Computed values

| formula | system | method | E_vac − E_VBM [eV] |
|---|---|---|---|
| WMoTe4 | sheet | HSE06 | 5.18 |